First-principles data

When cubic NaO$_{6}$OsSiSr (No. 216) is calculated with HSE06, the calculated smallest direct band-gap energy E$_{g}$,dir is 2.19 eV, the mass density is 6.79 g/cm^3 and the decomposition energy (negative if stable) is 177 meV atom⁻¹.
We ran r2SCAN+rVV10 on orthorhombic O$_{5}$SiSn$_{3}$ (No. 62) and found that its calculated smallest direct band-gap energy E$_{g}$,dir is 0.78 eV.